DFT results

hybrid DFT (HSE06) run on monoclinic hafnium dioxide, Al–Zr complex (Al_Hf–Zr_Hf), charge 0, spin 1/2, about C1 symmetry, nucleus: O with 1 Al at 1.85 Å and 2 Hf at 2.04 to 2.13 Å, 2.65 Å from the atom with the most spin (remark: a lower, rearranged state exists) finished: ¹⁷O A_iso = -7.06 MHz, ¹⁷O dipolar hyperfine coupling T (A∥ = a_iso + 2T) = -6.12 MHz, ¹⁷O quadrupolar coupling constant CQ = -1.12 MHz, quadrupole asymmetry parameter = 0.44, Voronoi atomic spin population ρ = 0.033 electrons, site-projected net spin of s character (PAW sphere) = 0.001 electrons
PBEsol on HSE06 geometries run on alpha-quartz silicon dioxide, Zr–Cu complex (Zr_Si–Cu_i), charge +2, spin 1/2, about C1 symmetry, nucleus: O with 2 Si at 1.62 to 1.65 Å, 2.62 Å from the atom with the most spin finished: ¹⁷O A_iso = -11.9 MHz, ¹⁷O dipolar hyperfine coupling T (A∥ = a_iso + 2T) = -4.03 MHz, ¹⁷O quadrupolar coupling constant CQ = -4.63 MHz, Voronoi atomic spin population ρ = 0.023 electrons